{"formula": "trigonal AlGaInAs₃", "sg": "P3m1", "case": "As_In⁰, 24-atom simulation cell", "xc": "PBE+D3(BJ)", "computed gap between filled and empty levels [eV]": 0.000}
{"formula": "rhombohedral AlScO₃", "sg": "R3c", "case": "Co_Al, 25% Co-doped", "xc": "HSEsol", "computed gap between filled and empty levels [eV]": 4.386}
{"formula": "SrAgAs", "sg": "P63/mmc", "case": "Pb substituting for Ag, 1 in 8", "xc": "GGA-PBE", "computed gap between filled and empty levels [eV]": 0.000}
{"formula": "Ge7Si", "sg": "P3m1", "case": "neutral Ge vacancy (site 2 of 7), 32-atom cell", "xc": "HSE06", "remark": "doubtful: the moment doesn't fit the electron count, so bands are partly filled on this k-mesh", "computed gap between filled and empty levels [eV]": 0.000, "net spin moment of the cell [μB]": 1, "largest spin moment on one atom [μB]": 0.159}
{"formula": "trigonal Ge₂Si", "sg": "P3m1", "case": "Sb_Ge (site 3 of 8), 12.5% Sb-doped", "xc": "GFN1-xTB (tight binding)", "computed gap between filled and empty levels [eV]": 0.000}
{"formula": "hexagonal Ge₅Si", "sg": "P6₃mc", "case": "V_Ge⁰ (site 1 of 5), 36-atom simulation cell", "xc": "GGA-PBE", "computed gap between filled and empty levels [eV]": 0.000}
{"formula": "In5AlSb6", "sg": "P1", "case": "Cd substituting for In (site 1 of 5), 1 in 10", "xc": "GGA-PBE", "computed gap between filled and empty levels [eV]": 0.000}
{"formula": "rhombohedral ordered Ge₀.₇₅Si₀.₂₅", "sg": "R-3m", "xc": "GGA-PBE", "computed gap between filled and empty levels [eV]": 0.039}